{"compound": "Ir1 Ni3 Pt4", "space_group": "I4/mmm", "method": "MACE-MPA-0 (machine-learned potential)", "formation energy from the elements [eV atom⁻¹]": -0.03}
{"compound": "B1 P6 Sb5", "space_group": "C2/m", "method": "TM", "formation energy from the elements [eV atom⁻¹]": 0.22}
{"compound": "Au1 Ba4 Rh2 Zn1", "space_group": "P-6m2", "method": "r2SCAN+rVV10", "formation energy from the elements [eV atom⁻¹]": -0.35}
{"compound": "Hf1 S2 Se2 W1", "space_group": "P3m1", "method": "MACE-MPA-0 (machine-learned potential)", "remark": "doubtful: it includes the strain energy of another functional's geometry", "formation energy from the elements [eV atom⁻¹]": -0.90}